According to transition-state theory on rev-vdW-DF2//r²SCAN+rVV10, the reaction [C4H9S]* + Ru(tmm)(CO)3 → [C4H9S]Ru(tmm)(CO)2* + CO (Ru(tmm)(CO)3 = tricarbonyl(trimethylenemethane)ruthenium) at a full inhibitor layer of butanethiol (bound by BuSH → C4H9S* + ½ H2; 5.9 per nm²) on clean copper (100) surface (cell footprint 1.01 nm², gas pressure set to 10 Pa) (remark: not checked against measurements; from a constrained structure, not a true saddle; the final products' energy is unknown; with estimated vibrations) has a log10(net TOF / s⁻¹) at 150 °C, without competing reactions of -75.6, a log10(net TOF / s⁻¹) at 250 °C, without competing reactions of -61.3 and a log10(net TOF / s⁻¹) at 350 °C, without competing reactions of -51.6.
According to r²SCAN+rVV10, the reaction O-[C4H12NSi]* + MoCl5 → O-MoCl4* + [C4H12NSi]Cl at a full inhibitor layer of bis(dimethylamino)dimethylsilane (bound by SiMe2(NMe2)2 + H* → SiC4H12N* + C2H7N; 2.0 per nm²), less one molecule per cell, on amorphous MoO$_{3}$ with an OH density of 4.1 nm⁻², as a model of native Mo oxide (surface cell area 1.46 nm²) (remark: an unconfirmed saddle; one patch of a glass that a learned potential made) has a net Bader charge of the reacting O atom at the TS of -1.22 e, a net Bader charge of the reacting Si atom at the TS of 2.99 e, a net Bader charge of the reacting Mo atom at the TS of 2.21 e and a net Bader charge of the reacting Cl atom at the TS of -0.67 e.
At the r²SCAN+rVV10 level, the reaction LaCp3 → La(C5H5)2* + C5H5* (LaCp3 = tris(cyclopentadienyl)lanthanum) on clean TiN(100) surface (surface cell area 1.16 nm²) (remark: not checked against measurements; the path was followed in a higher electronic state) shows a reaction energy from the separated reactants to the adsorbed products of -1.05 eV.
At the optB88-vdW//r²SCAN+rVV10 level, the reaction MoH(MeCp)(CO)(NO)* + H2 → MoH2(CO)(NO)* + MeCpH on Si(100)-(2×1), with one H on each dimer atom, carrying the product of Mo(MeCp)(CO)2(NO) → Mo(MeCp)(CO)(NO)* + CO (surface cell area 1.18 nm²) (remark: not checked against measurements) shows a reaction energy to the fully separated products, referenced to the separated reactants of 3.12 eV and a net reaction energy with reactants and products at infinite separation and the surface annealed of 2.38 eV.